Computed values

Task: estimate the PBEsol+DMFT result for Co substituting for Ti in Ti2AlN (P63/mmc) (1 in 16).
Answer: maximum long-time d-shell magnetic moment in the paramagnetic phase 0.923 μ_B and instantaneous d-shell moment (maximum over sites) 1.611 μ_B

Q: What does r2SCAN meta-GGA give for a neutral Ti vacancy (next to 4 O) in Ti8CO4 (P-4m2) (26-atom cell, from the pure elements)?
A: The formation energy is 1.26 eV.

Task: estimate the HSE06 hybrid DFT result for the (001) surface of YCo4Sn2Ge4 (I-42m) (12.5 Å film).
Answer: WF 4.76 eV

Q: What does r²SCAN+rVV10+SOC give for As_Sb in Mg2 Pt5 Sb1 (Pbam) (1-in-4 replacement)?
A: The density of states N(E) averaged over approximately EF ± 0.4 eV is 0.350 states/eV per atom.

Q: What does r²SCAN+D4 give for a 2D sheet of Br1 O1 Yb1 (P4/nmm) (number of layers: 1)?
A: The calculated E_gap is 0.00 eV.

Task: estimate the r2SCAN meta-GGA result for W_Nb^0 (site 2 of 5) in Nb14 W1 Zn1 (P4/mmm) (32 atoms per supercell).
Answer: density of states N(E) averaged over approximately EF ± 0.4 eV 1.008 states/eV per atom

Task: estimate the HISS result for the (110) surface of Bi1 Ni1 Sn6 (C2/m) (thickness t = 10.3 Å).
Answer: density of states N(E) averaged over approximately EF ± 0.2 eV 0.352 states/eV per atom

Task: estimate the HSE06 hybrid DFT result for V_O^0 (site 2 of 3) in tavorite-type HFeSO5 (32 atoms per supercell) (remark: not the ground state).
Answer: calculated width of the largest electronic gap close to EF 2.786 eV, calculated E_gap (HOMO-LUMO) 2.786 eV, net magnetic moment of the simulation cell (spin only) 20 μ_B and largest local magnetic moment (spin contribution) 4.229 μ_B

Task: estimate the r2SCAN meta-GGA result for V_In^0 in In2 N4 Nb1 Ta1 (P-6m2) (32-site supercell, all Δμ = 0 relative to the elemental phases).
Answer: formation energy -1.09 eV

Task: estimate the HISS result for the (10-11) surface of mu-Ta6Ni7 (thickness t = 4.1 Å).
Answer: WF 4.13 eV

Q: What does DFT (PBEsol) give for As_Sb in Au1 Na2 Sb1 (Cmcm) (1-in-8 replacement)?
A: The ΔE_sub is -0.08 eV.

Task: estimate the OFR2 result for C1 Pb1 Sn2 (Pmn21).
Answer: calculated E_gap 0.00 eV

Q: What does r²SCAN+rVV10 give for Cr1 Hf1 S2 Te2 (P2/m)?
A: The net magnetic moment μ is 0.43 μB/atom.

Task: estimate the mBEEF result for O_i^0 in Al1 As1 In5 N5 (P1) (24-site supercell, all Δμ = 0 relative to the elemental phases) (remark: doubtful: it includes the strain energy of another functional's geometry).
Answer: formation energy -0.77 eV

Task: estimate the AM05+SOC result for CuAl2-type Ta2Ni.
Answer: density of states N(E) averaged over approximately EF ± 0.4 eV 0.920 states/eV per atom

Task: estimate the DFT-LDA result for the (101) surface of As3 Ca4 La2 O2 (I4/mmm) (thickness t = 8.9 Å).
Answer: density of states N(E) averaged over approximately EF ± 0.2 eV 0.514 states/eV per atom

Task: estimate the PBEsol+D3 result for Se_Br in vacancy-ordered double perovskite Cs2TeBr6 (1-in-24 replacement).
Answer: ΔE_sub 2.52 eV

Q: What does r²SCAN+D3(BJ) give for F substituting for O (site 8 of 9) in Al2O3 (Pm) (1 in 18)?
A: The ΔE_sub is 3.12 eV.

Task: estimate the r2SCAN meta-GGA result for Zn_Co (site 5 of 5) in Ag3 Co5 (P3m1) (20% Zn doping).
Answer: density of states N(E) averaged over approximately EF ± 0.4 eV 0.677 states/eV per atom, spin polarization ratio near the Fermi energy -60.38 %, net magnetic moment of the simulation cell (spin only) 7.418 μ_B and largest local magnetic moment (spin contribution) 2.013 μ_B

Q: What does HSE06 hybrid DFT give for the (11-20) surface of Ba1 Bi1 Li1 (P63/mmc) (thickness t = 12.4 Å)?
A: The surface energy per unit area is 0.64 J/m².

Task: estimate the DFT-LDA result for the (010) surface of Zr3TiVN5 (Imm2) (8.9 Å film) (remark: not the ground state).
Answer: net magnetic moment μ 0.17 μB/atom

Q: What does HSE03 give for a sheet of Zr2Se3Te (Cm) (2 layers)?
A: The calculated E_gap is 0.29 eV.

Q: What does DFT-LDA give for Ag3 F1 Se3 Te1 (R3m) (remark: doubtful: it includes the strain energy of another functional's geometry)?
A: The E_form is -0.16 eV/atom.

Q: What does r2SCAN meta-GGA give for C substituting for Sn in SnGe2Si5 (Amm2) (1 in 4)?
A: The ΔE_sub is 0.84 eV.

Task: estimate the HSE06 hybrid DFT result for the (110) surface of Al1 As1 Ga1 N1 (Pmn21) (thickness t = 12.6 Å).
Answer: ionisation energy 5.81 eV

Task: estimate the DFT (PBEsol) result for the (110) surface of Sc5Ag4Zn (P4/mmm) (4.8 Å film).
Answer: surface energy per unit area 1.33 J/m²

Q: What does HSE06 hybrid DFT give for a (100) thin film of Ir2 Mg2 Sr1 (slab thickness of about 11 Å, indexed in the ordered cell, Ir atoms nearest the surface replaced with Rh)?
A: The WF is 3.79 eV.

Task: estimate the r2SCAN meta-GGA result for the (101) surface of MoCr8 (I4/mmm) (10.8 Å film).
Answer: density of states N(E) averaged over approximately EF ± 0.2 eV 0.850 states/eV per atom

Task: estimate the HSE06 hybrid DFT result for Cd_Au in Au2 Cu13 (P-1) (1-in-4 replacement).
Answer: ΔE_sub 0.30 eV

Task: estimate the DFT (PBEsol) result for Co5Sb4 (I4/m).
Answer: ρ_calc 8.718 g/cm3, mean distance to the closest neighbouring atom 2.490 Å, lattice parameter a 9.117 Å, c 3.583 Å and average nearest-neighbor distance around Co (CN = 9) 2.535 Å

Q: What does HSE06 hybrid DFT give for the (101) surface of Hf5PtZn4 (P4/mmm) (9.7 Å film)?
A: The density of states N(E) averaged over approximately EF ± 0.2 eV is 0.582 states/eV per atom.

Q: What does DFT (PBEsol) give for the (11-20) surface of C3 N1 Ti3 V1 (R3m) (thickness t = 4.5 Å)?
A: The WF is 4.03 eV.